Simulation summary

Compound, Symmetry, Case, Method, Remark, Result
rutile phase of TiO2, -, "(111) film biaxially strained by +2%, C2/c structure, indexed on the parent rutile cell with a ≤ b, single domain, clamped at constant strain, 0 K", DFT-LDA, the same calculation in r2SCAN+rVV10 missed its lab check; functionals give different space groups; undoped rutile TiO2 comes out much too soft, orientationally averaged static dielectric constant 431; static relative permittivity along the film normal 273; static dielectric constant along a 272; b-axis static k value 272; zero-frequency relative permittivity for E ∥ c 750
amorphous In-Ga-Zn-O (In:Ga:Zn = 4:2:3), -, "O atom (bonded to 1 In, 1 Ga and 1 Zn at 1.85 to 2.14 Å), undefected host, quenched structure no. 3", LAK on r²SCAN geometries, such values missed their lab check; a learned potential made the glass, NQCC C_Q for ¹⁷O 4.14 MHz
a-SiO2 (4.1 OH/nm²), -, "reaction O-H* + HfI4 → O-HfI3* + HI at a full inhibitor layer of acetic acid (bound by AcOH + OH* → C2H3O2* + H2O; 3.4 per nm²), supercell area of 1.45 nm²", r²SCAN+rVV10, not checked against measurements; a higher saddle may lie on the way; an unconfirmed saddle; one patch of a glass that a learned potential made; the slab has a lower form, "apparent activation energy relative to the separated reactants -0.82 eV; activation barrier from the adsorbed state 0.69 eV; inhibitor-induced shift in transition-state energy (inhibited minus uninhibited surface, each at its best site) -0.01 eV"
wurtzite-structure Al0.75Sc0.25N with 12.5% of its cation sites occupied by In, -, "stress-free, one Al30Sc12In6N48 SQS, most favourable unconstrained ferroelectric reversal path identified in a cell of 48 f.u.", DFT-LDA, not checked against measurements, polarisation switching barrier 79.6 meV per formula unit
clean TiN (100) facet, -, "bis(cyclopentadienyl)ruthenium adsorbed on a full inhibitor layer of aniline (bound by aniline → C6H6N* + ½ H2; 4.5 per nm²), less one molecule per cell,, supercell area 1.78 nm², p_gas = 10 Pa", transition-state theory on optB88-vdW//r²SCAN+rVV10, not checked against measurements; with estimated vibrations, "log10 θeq of the intact molecule at 250 °C, neglecting reactions 0.0"
polar orthorhombic (Pca21) HfO2 with Ti on 6.25% of the cation sites, -, "stress-free, one quasi-random Hf30Ti2O64 cell", hybrid DFT (HSE06), not checked against measurements, unit-cell parameter a 5.246 Å; b-axis lattice constant 5.015 Å; lattice parameter c 5.049 Å
GaH2(OH) → GaH(OH) + H (gas phase), -, -, CCSD(T)//ωB97X-D3(BJ), not checked against measurements, bond dissociation energy at 0 K 3.39 eV
"clean Y2O3(111), bixbyite (D5_3) structure", -, "reaction Y* + Hhfac(g) → Y(hfac)* + H* (on O) at a top Y atom (originally bonded to 5 O), cell area 1.94 nm²", ωB97M-V//r²SCAN+rVV10, not checked against measurements; a state may be metastable, reaction energy for uptake of the ligand -3.88 eV
the reaction CH2CNH* → CH2CN* + H* on Si-terminated CoSi2(111), -, -, rev-vdW-DF2, not checked against measurements, reaction energy at infinite separation of the adsorbed species 0.60 eV
YPt2Si2, I4/mmm, r2SCAN lattice parameters and atomic positions, LAK + Boltzmann transport with a constant mean free path, not checked against measurements, "three-axis-averaged transverse orbital Δρ/ρ(0) at Bℓ = 100 T nm (ℓ the mean free path) 0.88 %; three-axis-averaged transverse orbital Δρ/ρ(0) at Bℓ = 1000 T nm (ℓ the mean free path) 31 %; longitudinal Lorentz-force magnetoresistance Δρ/ρ0 (three-axis mean, B × mean free path = 100 T nm) 0.32 %; longitudinal Lorentz-force magnetoresistance Δρ/ρ0 (three-axis mean, B × mean free path = 1000 T nm) 10 %"
monoclinic (P21/c) Hf0.5Zr0.5O2 with Sr on 3.12% of the cation sites and compensating vacancies on 1.56% of the O sites, -, "clamped to the polar phase's (001) plane at -1% biaxial strain, in its own lowest orientation, one quasi-random Zr16Hf15SrO63 cell", DFT-LDA, not checked against measurements, "one third of the trace of the static dielectric tensor at fixed strain 18.0; static κ normal to the film at fixed strain, long axis out-of-plane, 2-fold axis in-plane 15.3; ε∞ (mean) 5.12; lowest eigenvalue of the clamped static dielectric tensor 15.0; median principal value of the static relative permittivity tensor, constant strain 19.1; largest principal static dielectric constant at fixed strain 20.0"
the gas-phase dissociative ionization e⁻ + Ru(PhEt)(dmbd) → Ru(PhEt)⁺ + dmbd + 2 e⁻, -, "PhEt: ethylbenzene, dmbd: 2,3-dimethylbutadiene", ωB97M-V//ωB97X-D3(BJ), not checked against measurements, thermodynamic threshold energy at 0 K 9.50 eV
CaF2-type PtGa2, -, r2SCAN lattice parameters and atomic positions, HSE06 + Boltzmann transport with a constant mean free path, the same calculation in r2SCAN missed its lab check, "normal Hall coefficient at 295 K (low field, negative for n-type conduction) 0.533 ×10⁻¹⁰ m³/C"
Me2S2 adsorbed on bare Cu(111), -, "not dissociated, surface concentration 1.14E14 cm-2", r²SCAN+rVV10, "this method missed its lab check; at best metastable, as a reacted form is lower in r2SCAN+rVV10", "electronic adsorption energy ΔE_ads, exothermic negative -1.27 eV"
cubic diamond (carbon), -, "antimony at a substitutional site, global-minimum configuration found for each charge state", DFT (r2SCAN), -, isotropic elastic dipole in charge state +1 with the Fermi level at the VBM (positive for lattice expansion) 48.6 eV
gas-phase ion-pair formation e⁻ + Ru(C6H6)(chd) → Ru(chd)⁻ + C6H6⁺ + e⁻, -, "chd: 1,3-cyclohexadiene", B2GP-PLYP-D3(BJ)//ωB97X-D3(BJ), not checked against measurements, thermodynamic threshold energy at 0 K 12.26 eV
dissociation of adsorbed cyclo[C(CH2CH3)(SiH3)CHCHCHCH] into adsorbed EtCp and SiH3 on the Si-terminated (111) surface of NiSi2, -, -, rev-vdW-DF2, this method missed its lab check, transition-state energy relative to the adsorbed reactant 0.78 eV; transition-state energy referenced to the vapor-phase reactant -0.09 eV
[Sn(SO4)(H2O)3] dissolved in water, -, "distorted seesaw, singlet, ligand bound by 1 sulfuryl O; ligand, in any protonation state: sulfate", ωB97M-V/SMD//B3LYP-D4 with no outer waters, -, HOMO energy level (E_HOMO) -10.157 eV; LUMO energy (may be a diffuse state) 0.493 eV; continuum solvation energy -224.9 kJ mol⁻¹; μ 19.37 D
gas-phase reaction Ir(thd)(CO)2 → Ir(CO)2 + thd, -, "thd: 2,2,6,6-tetramethyl-3,5-heptanedionato", a collision-limit estimate on ωB97M(2)//PBE0-D3(BJ), not checked against measurements; spin-orbit coupling is treated only roughly, "log10(k∞,max/s⁻¹) at 200 °C -30.5; log10(k∞,max/s⁻¹) at 300 °C -21.5; log10(k∞,max/s⁻¹) at 400 °C -15.1"
CaPd5, P6/mmm, r2SCAN lattice parameters and atomic positions, r²SCAN + Boltzmann transport with a constant mean free path, not checked against measurements, "three-axis-averaged transverse orbital Δρ/ρ(0) at Bℓ = 100 T nm (ℓ the mean free path) 2.1 %; three-axis-averaged transverse orbital Δρ/ρ(0) at Bℓ = 1000 T nm (ℓ the mean free path) 45 %; longitudinal Lorentz-force magnetoresistance Δρ/ρ0 (three-axis mean, B × mean free path = 100 T nm) 1.0 %; longitudinal Lorentz-force magnetoresistance Δρ/ρ0 (three-axis mean, B × mean free path = 1000 T nm) 18 %"
gaseous C2F5CH=CH2, -, "name: 3,3,4,4,4-pentafluoro-1-butene", PBE0-D3(BJ)//ωB97X-D3(BJ), not checked against measurements; the ion is at best metastable; a dipole-bound anion wouldn't show in this basis, adiabatic electron affinity (anion strongly elongated) -0.05 eV
second transition state in the aqueous cleavage of the Si-O bond of Si(OH)3-OH by H2O2 (keeping its O-O bond), -, "3 further explicit waters, etchant at 1 mol/L, associative path; at this point: H transfer", ωB97M-V/SMD//B3LYP-D4, -, Wiberg bond index (WBI) for the Si-O bond to the departing group 0.70; partial charge on the central Si from IAO population analysis 1.88 e; q_IAO(leaving O) -0.92 e
a-In-Ga-O (cation ratio In:Ga = 3:1), -, "O atom (bonded to 2 In and 2 Ga; to 2 In and 1 Ga without the defect; 2.92 Å from the defect) at an O vacancy holding one H (charge +1; as H on metal; the missing O was bonded to 3 In and 1 Ga; nearest metals Ga at 1.7 Å, In at 2.2 Å, In at 2.5 Å, Ga at 3.3 Å and In at 3.4 Å)", DFT (r2SCAN), "not checked against measurements; a learned potential made the glass; without the cell's charged background, about 0.2 eV higher per unit of positive charge; with the core hole its sign may differ", "initial-state O 1s binding energy relative to the average for oxygen in the defect-free film 0.59 eV; O 1s binding energy shift without final-state effects, relative to the same atom in the absence of the defect 0.27 eV"
an isolated pair of neutral Ni and Sb atoms, -, "lowest electronic state found, positive if the Sb end is positive", scalar-relativistic r²SCAN, -, electric dipole moment μ(r = 1.3 Å) 0.38 D; electric dipole moment μ(r = 1.4 Å) -0.12 D; electric dipole moment μ(r = 1.5 Å) -0.51 D; electric dipole moment μ(r = 1.6 Å) -0.82 D; electric dipole moment μ(r = 1.8 Å) -1.20 D; electric dipole moment μ(r = 2 Å) -1.45 D